At the DFT (r2SCAN) level, a neutral Y-on-Ga antisite in CaYPd4Ga2 (P-6m2) (32-atom cell) shows a near-Fermi-level density of states (DOS, window half-width ≈ 0.4 eV) of 0.478 states/eV per atom.
At the r2SCAN+D3(BJ) level, Sb at the Se position (SbSe) (site 2 of 4) in 6R-TaSe2 (1 in 16) shows a unit-cell parameter a of 3.467 Å, a c of 38.08 Å, an average distance from the impurity site to the 3 nearest atoms of 2.795 Å and a ΔV/V (per-atom volumes) of 0.619 %.
At the HSEsol level, ZnGeO3 (Pnma, no. 62) shows a calculated largest energy gap near the Fermi level of 4.231 eV and a calculated E_LUMO − E_HOMO of 4.231 eV.
According to DFT (PBEsol), a film with its surfaces parallel to the (110) planes of HfCu2In (about 9 Å thick, with Co for the outermost Cu) has a near-Fermi-level density of states (DOS, window half-width ≈ 0.2 eV) of 0.729 states/eV per atom and a spin polarization ratio near the Fermi energy of -5.81 %.
At the DFT (r2SCAN) level, the (0001) surface plane of MoRu2 (P6_3/mmc, no. 194) (13.0 Å film) shows a vacuum work function of 4.6 eV.
At the DFT (LDA) level, the (100) surface plane of Pd5Ni2 (I4/mmm, no. 139) (6.7 Å film) shows a near-Fermi-level density of states (DOS, window half-width ≈ 0.2 eV) of 1.920 states/eV per atom, a spin polarization ratio near the Fermi energy of -37.53 % and a largest atomic spin magnetic moment of 0.895 Bohr magnetons.
According to DFT (r2SCAN), a neutral In-on-Ga antisite defect (InGa) (site 2 of 2) in InGa2P3 (C2, no. 5) (36-atom cell) has an average nearest-neighbor outward relaxation at the defect site of 0.143 Å and a greatest distance moved by any host atom of 0.151 Å.
According to DFT (LDA), Ta3V3Nb (R-3, no. 148) (remark: doubtful: it includes the strain energy of another functional's geometry) has a ΔE_mix vs. R-3 Ta6Nb and R-3 V6Nb of 20.83 meV/atom.
At the DFT (r2SCAN) level, the (001) surface of Hf6CuZn5 (Immm) (20.7 Å film) shows a ⟨d_NN⟩ of 2.807 Å, a slab thickness d between the centres of the outermost atoms of 18.69 Å and a minimum distance between any two atoms of 2.738 Å.
According to mBEEF, Mg2Hg2Se3S (Pm, no. 6) has a ΔE_mix vs. Pmn21 MgHgSe2 and Pmn21 MgHgS2 of 16.58 meV/atom.
According to PET-OMat-S (machine-learned potential), a neutral Zr vacancy defect (VZr) (next to 4 C and 2 N) in ZrNbCN (Pmm2, no. 25) (32-atom cell, from the pure elements) has a formation energy of 4.8 eV.
At the DFT (r2SCAN) level, the (10-10) surface plane of IrRhPd (P-3m1, no. 164) (4.7 Å film) shows a surface formation energy of 2.3 J/m^2.
At the optPBE-vdW level, a neutral Ru-on-Cu antisite (4-fold site) in RuCu2O5 (C2/m) (32-atom cell) shows a near-Fermi-level density of states (DOS, window half-width ≈ 0.4 eV) of 0.627 states/eV per atom.
At the DFT (PBEsol) level, HgZn2S3 (R3m, no. 160) shows an enthalpy of formation of -0.6 eV per atom.
At the DFT (PBEsol) level, the (11-20) surface plane of Co3Zn (R-3m, no. 166) (6.3 Å film) shows a magnetic moment per atom of 1.2 μ_B/atom.
At the PBEsol+SOC level, a 2D sheet of MnPd2O6 (P-31m, no. 162) (1 layer) shows a largest atomic spin magnetic moment of 2.714 Bohr magnetons and a magnitude of the largest atomic orbital magnetic moment of 0.020 Bohr magnetons.
According to hybrid DFT (HSE06), CdHg2S3 (Cc) has an enthalpy of formation of -0.4 eV per atom.
According to DFT (PBEsol), the (10-10) surface plane of Y3CoAl3Sn2 (P-62m, no. 189) (12.4 Å film) has a vacuum work function of 3.5 eV.
At the DFT (r2SCAN) level, a neutral F vacancy defect (VF) in Cs2NaTiF6 (Fm-3m, no. 225) (30-atom cell) shows a near-Fermi-level density of states (DOS, window half-width ≈ 0.4 eV) of 0.281 states/eV per atom, a spin polarization ratio near the Fermi energy of 99.68 %, a net spin magnetisation per cell of 4 Bohr magnetons and a largest atomic spin magnetic moment of 1.200 Bohr magnetons.
At the TASK level, the (001) surface plane of Pd2AuCu2 (C2/m, no. 12) (12.9 Å film) shows a vacuum work function of 4.0 eV.
At the hybrid DFT (HSE06) level, the (100) surface of CoPt3Ni2 (C2/m) (6.5 Å film) shows a calculated E_g of 0.0 eV.
According to DFT (r2SCAN), the (100) surface of Ni4CuSn (C2/m) (11.5 Å film) has a ⟨d_NN⟩ of 2.460 Å, a slab thickness d between the centres of the outermost atoms of 9.983 Å and a minimum distance between any two atoms of 2.390 Å.
At the DFT (PBEsol) level, K2ScInO4 (P2/m, no. 10) shows a volume of 14 Å^3/atom.
At the DFT (PBEsol) level, SrPS4 (P-1, no. 2) shows a compression modulus of 23 GPa.
At the DFT (r2SCAN) level, As at the Te position (AsTe) in Cd2HgSe2Te (Imm2, no. 44) (1 in 5) shows a unit-cell parameter a of 4.437 Å, a lattice parameter b of 4.361 Å, a c of 18.95 Å, an average distance from the impurity site to the 4 nearest atoms of 2.578 Å and a ΔV/V (per-atom volumes) of -1.595 %.
According to hybrid DFT (HSE06), Cd at the Mg position (CdMg) (next to 3 Ag, 4 Au, 6 Mg and 1 Rh) in Mg4RhAu2Ag (R-3m, no. 166) (1 in 16) has a near-Fermi-level density of states (DOS, window half-width ≈ 0.4 eV) of 0.273 states/eV per atom.
At the r2SCAN+SOC level, a neutral Ge vacancy defect (VGe) (site 1 of 3) in Ca2NbPt3Ge4 (P-4m2, no. 115) (30-atom cell) shows a near-Fermi-level density of states (DOS, window half-width ≈ 0.4 eV) of 0.446 states/eV per atom.
At the rev-vdW-DF2 level, the (001) surface plane of Co2Ge (P4/nmm, no. 129) (5.8 Å film) (remark: doubtful: it includes the strain energy of another functional's geometry) shows a surface formation energy of 1.3 J/m^2.
According to DFT (r2SCAN), the (11-20) surface plane of HfMoN2 (P-6m2, no. 187) (5.9 Å film) has a near-Fermi-level density of states (DOS, window half-width ≈ 0.2 eV) of 0.566 states/eV per atom.
At the GFN1-xTB (tight binding) level, Sn2Si5Ge7 (P1, no. 1) shows a calculated largest energy gap near the Fermi level of 0.373 eV and a calculated E_LUMO − E_HOMO of 0.373 eV.
According to DFT (r2SCAN), Cd substituting for Pd in L12 TiPd3 (Pm-3m) (1 in 24) has an energy of substitution of 1.6 eV.
According to DFT (PBEsol), BaNb2O6 (Pbam, no. 55) (remark: without LO-TO splitting) has an ω_max(Γ) of 820 cm-1.